Task: estimate the transition-state theory on r²SCAN+rVV10 result for the reaction C3H7O* + H2 → iPrOH + H* at a full inhibitor layer of isopropanol (bound by iPrOH → C3H7O* + ½ H2; 4.0 per nm²) on clean tungsten (110) surface (1.48 nm² surface unit cell, gas-phase pressure of 10 Pa) (remark: this method missed its lab check on layers' densities and losses; a barrierless path may exist; a higher saddle may lie on the way; the loss may only thin the layer).
Answer: log10 of the net rate per site in s⁻¹ at 150 °C, ignoring competing reactions -8.8, log10 of the net rate per site in s⁻¹ at 250 °C, ignoring competing reactions -4.2, log10 of the net rate per site in s⁻¹ at 350 °C, ignoring competing reactions -1.3 and log10 of the net rate per site in s⁻¹ at 450 °C, ignoring competing reactions 0.4

Task: estimate the transition-state theory on HSE06-D3(BJ)//r²SCAN+rVV10 result for H2 adsorbed on methylated amorphous SiO2 (a model of SiOCH), with 2.8 Si-CH3 and 1.4 OH per nm², carrying the product of O-H* + Ru(dmpd)2 → O-Ru(dmpd)* + Hdmpd (1.45 nm² surface unit cell, gas-phase pressure of 10 Pa) (remark: not checked against measurements; one patch of a glass that a learned potential made; the precursor's own reaction is doubtful; the slab may have a lower form).
Answer: log₁₀ of the equilibrium fractional surface coverage of the undissociated molecule at 250 °C, reactions excluded -5.9

Q: What does transition-state theory on rev-vdW-DF2//r²SCAN+rVV10 (no better than guessing on published processes) give for the initial uptake of tris(acetylacetonato)ruthenium with no inhibitor on bare Ru(0001) surface versus an amorphous Si₃N₄ surface with 4.3 NH₂ per nm² and 4.3 NH per nm² (precursor partial pressure 10 Pa) (remark: this method missed its lab check on sticking probabilities; first steps on ideal surfaces, not a film's selectivity; one patch of a glass that a learned potential made; the slab has a lower form; this approach missed its lab check on selectivity; uptake on Ru(0001) may be too high)?
A: The base-10 logarithm of the uptake rate on Ru(0001) relative to Si₃N₄ at 150 °C is 16.0, the base-10 logarithm of the uptake rate on Ru(0001) relative to Si₃N₄ at 250 °C is 14.4 and the base-10 logarithm of the uptake rate on Ru(0001) relative to Si₃N₄ at 350 °C is 13.3.

Q: What does transition-state theory on optB88-vdW//r²SCAN+rVV10 give for the reaction Ru(EtCp)2 → C14H17Ru* + H* (by C-H scission, on the surface's metal atoms; Ru(EtCp)2 = bis(ethylcyclopentadienyl)ruthenium) at a full inhibitor layer of butanethiol (bound by BuSH → C4H9S* + ½ H2; 5.7 per nm²) on Ru(0001) surface covered by a quarter monolayer of oxygen on hcp sites in a (2×2) pattern (1.76 nm² surface unit cell, gas-phase pressure of 10 Pa) (remark: not checked against measurements; from a constrained structure, not a true saddle; the final products' energy is unknown; with estimated vibrations)?
A: The log10 of the net rate per site in s⁻¹ at 150 °C, ignoring competing reactions is -63.8, the log10 of the net rate per site in s⁻¹ at 250 °C, ignoring competing reactions is -51.7 and the log10 of the net rate per site in s⁻¹ at 350 °C, ignoring competing reactions is -43.4.

Task: estimate the RPBE//r²SCAN+rVV10 result for the reaction N-H* + MoF6 → N-MoF5* + HF on TiN(111), with a full layer of NH in the places of the next N (0.93 nm² cell) (remark: r2SCAN+rVV10 missed its lab check on barriers; crowded by its periodic images; the adsorbed molecule is an ion).
Answer: E_a from the adsorbed state 2.47 eV

Task: estimate the rev-vdW-DF2//r²SCAN+rVV10 result for the reaction O-H* + MoO2Cl2 → O-MoOCl2(OH)* on hydroxylated rutile SnO₂(110) with terminal and bridging OH at 4.7 and 4.7 per nm² respectively (cell footprint 1.29 nm²) (remark: not checked against measurements; other bonds change too; sensitive to the slab's thickness; the product is barely a minimum).
Answer: reaction energy to the adsorbed products, relative to the separated reactants -0.54 eV

Q: What does transition-state theory on optB88-vdW//r²SCAN+rVV10 give for the reaction N-H* + HfCl4 → N-HfCl3* + HCl on β-Si3N4(0001) with 6.0 Cl and 6.0 NH per nm² (1.50 nm² cell, gas at 10 Pa) (remark: r2SCAN+rVV10 missed its lab check on sticking probabilities; a lower path may exist; with estimated vibrations)?
A: The log10 of the net rate per site in s⁻¹ at 150 °C, ignoring competing reactions is -38.6, the log10 of the net rate per site in s⁻¹ at 250 °C, ignoring competing reactions is -31.3, the log10 of the net rate per site in s⁻¹ at 350 °C, ignoring competing reactions is -26.4 and the log10 of the net rate per site in s⁻¹ at 450 °C, ignoring competing reactions is -22.7.

Q: What does r²SCAN+rVV10 give for the reaction Ru(tmm)(CO)3 → Ru(tmm)(CO)2* + CO* (Ru(tmm)(CO)3 = tricarbonyl(trimethylenemethane)ruthenium) at a full inhibitor layer of (dimethylamino)dimethyl(octyl)silane (bound by SiMe2(nOct)(NMe2) → SiC12H28N* + ½ H2; 1.3 per nm²), less one molecule per cell, on clean copper (111) surface (cell footprint 1.48 nm²)?
A: The net Bader charge of the reacting Cu atom at the TS is 0.14 e, the net Bader charge of the reacting Ru atom at the TS is 0.61 e and the net Bader charge of the reacting C atom at the TS is 0.71 e.

Q: What does HSE06-D3(BJ)//r²SCAN+rVV10 give for the reaction OctPO3H2 → C8H18O3P* + H* (by O-H scission; OctPO3H2 = octylphosphonic acid) on a-HfO₂ (6.7 OH/nm²) (cell footprint 2.39 nm²) (remark: r2SCAN+rVV10 missed its lab check on barriers; a lower path may exist; one patch of a glass that a learned potential made)?
A: The E_a from the adsorbed state is 0.03 eV and the apparent barrier (transition state vs. separated reactants) is -2.48 eV.

Q: What does optB88-vdW//r²SCAN+rVV10 give for the reaction Ru(tmm)(CO)3 → Ru(tmm)(CO)2* + CO (Ru(tmm)(CO)3 = tricarbonyl(trimethylenemethane)ruthenium) at a full inhibitor layer of (dimethylamino)trimethylsilane (bound by SiMe3(NMe2) + H* → SiC3H9* + C2H7N; 2.8 per nm²), less one molecule per cell, on native cobalt oxide, modelled as wurtzite CoO(0001) with 5.7 bridging OH/nm² (cell footprint 1.40 nm²) (remark: not checked against measurements; this method nearly closes the oxide's gap)?
A: The apparent barrier (transition state vs. separated reactants) is 0.80 eV, the E_a from the adsorbed state is 1.76 eV, the ΔE_TS = E_TS(with inhibitor) − E_TS(without inhibitor), best site on each surface is 0.17 eV, the reaction energy to the adsorbed products, relative to the separated reactants is 0.44 eV and the net reaction energy with reactants and products at infinite separation is 0.40 eV.

Q: What does transition-state theory on optB88-vdW//r²SCAN+rVV10 give for H2 adsorbed on Cu₂O(100) with 5.6 μ-OH per square nanometre (modelling native copper oxide) carrying the O-WCl₄* from O-H* + WCl₅ → O-WCl₄* + HCl (1.43 nm² surface unit cell, gas-phase pressure of 10 Pa) (remark: not checked against measurements)?
A: The log₁₀ of the equilibrium fractional surface coverage of the undissociated molecule at 250 °C, reactions excluded is -10.7.

Task: estimate the HSE06-D3(BJ)//r²SCAN+rVV10 result for the reaction O-H* + Ru(dmbd)(CO)3 → O-Ru(CO)3(dmbd·H)* (Ru(dmbd)(CO)3 = tricarbonyl(2,3-dimethylbutadiene)ruthenium) on amorphous InGaZnO4 with 6.9 OH per nm² (1.16 nm² cell) (remark: not checked against measurements; one patch of a glass that a learned potential made; the slab has a lower form).
Answer: reaction energy to the adsorbed products, relative to the separated reactants 0.30 eV

Q: What does RPBE//r²SCAN+rVV10 give for the reaction Ru(dmpd)2 → C14H21Ru* + H* (by C-H scission; Ru(dmpd)2 = bis(2,4-dimethylpentadienyl)ruthenium) on clean platinum (111) surface (cell footprint 1.07 nm²) (remark: r2SCAN+rVV10 missed its lab check on barriers; a higher saddle may lie on the way; its electronic state is in doubt)?
A: The apparent barrier (transition state vs. separated reactants) is 1.98 eV.

Q: What does transition-state theory on optB88-vdW//r²SCAN+rVV10 give for the reaction aniline → NHPh* + H* (by N-H scission, on the surface's metal atoms) on bare TaN(100), cubic phase, distorted (1.54 nm² surface unit cell, gas-phase pressure of 10 Pa) (remark: r2SCAN+rVV10 missed its lab check on sticking probabilities; a structure isn't fully relaxed; its electronic state is in doubt; the ideal slab's distortion is peculiar to this cell; with estimated vibrations)?
A: The decadic logarithm of the rate coefficient in s⁻¹ for reaction out of the adsorbed state at 250 °C is 1.7.

Task: estimate the rev-vdW-DF2//r²SCAN+rVV10 result for the reaction O-[C4H12NSi]* + WCl5 → O-WCl4* + [C4H12NSi]Cl at a full inhibitor layer of bis(dimethylamino)dimethylsilane (bound by SiMe2(NMe2)2 + H* → SiC4H12N* + C2H7N; 1.8 per nm²) on a-Al₂O₃ (7.2 OH/nm²) (cell footprint 1.11 nm²) (remark: not checked against measurements; from a constrained structure, not a true saddle; one patch of a glass that a learned potential made; the slab has a lower form; the true top may be higher).
Answer: apparent barrier (transition state vs. separated reactants) -0.37 eV

Task: estimate the rev-vdW-DF2//r²SCAN+rVV10 result for the reaction [C4H9S]* + HfCl4 → Cl* + [C4H9S]HfCl3* at a full inhibitor layer of butanethiol (bound by BuSH → C4H9S* + ½ H2; 5.0 per nm²), less one molecule per cell, on (2×1) oxygen-covered Mo(110) surface (½ ML in threefold sites) (cell footprint 1.82 nm²) (remark: not checked against measurements; the reference layer relaxed to a lower form; the top may be a constrained point on the way into the layer).
Answer: apparent barrier (transition state vs. separated reactants) -0.03 eV